Computed values

Task: estimate the MACE-MPA-0 (machine-learned potential) result for hexagonal ordered Sn0.5Ge0.5 [#186] (uniaxial [0001] strain of +2.4%).
Answer: lowest optical phonon frequency at Γ (imaginary shown as negative) 46.56 cm⁻¹

Q: What does MACE-MPA-0 (machine-learned potential) give for tetragonal Sr2RuNbO6 [#87]?
A: The lowest optical phonon frequency at Γ (imaginary shown as negative) is -45.01 cm⁻¹.

Task: estimate the PET-OMat-S (machine-learned potential) result for a 2D sheet of Bi2S3 (biaxial strain ε∥ = +2%).
Answer: lowest optical phonon frequency at Γ (imaginary shown as negative) 36.75 cm⁻¹

Task: estimate the PET-MAD-S 1.6 (machine-learned potential) result for tetragonal La3Sc3Zn2C2 [#115].
Answer: lowest optical phonon frequency at Γ (imaginary shown as negative) -38.36 cm⁻¹

Q: What does DFT (PBE) give for chalcopyrite BeSiN2 [#122] (uniaxial [001] strain of +1.2%)?
A: The lowest optical phonon frequency at Γ (imaginary shown as negative) is 433.2 cm⁻¹, the ⟨ε∞⟩ is 4.587, the mean long-wavelength refractive index is 2.142 and the linear birefringence (e-ray index minus o-ray index) is 0.016.

Task: estimate the DFT (PBE) result for cubic SrSnO3 [#221] (in the SrTiO3 lattice).
Answer: lowest optical phonon frequency at Γ (imaginary shown as negative) 125.8 cm⁻¹, ⟨ε∞⟩ 3.953, mean long-wavelength refractive index 1.988 and linear birefringence (e-ray index minus o-ray index) 0.000

Q: What does GFN1-xTB (tight binding) give for hexagonal W2MoTaS8 [#187]?
A: The lowest optical phonon frequency at Γ (imaginary shown as negative) is 13.10 cm⁻¹.

Task: estimate the SevenNet-0 (machine-learned potential) result for rhombohedral EuPbS2 [#166].
Answer: lowest optical phonon frequency at Γ (imaginary shown as negative) 39.29 cm⁻¹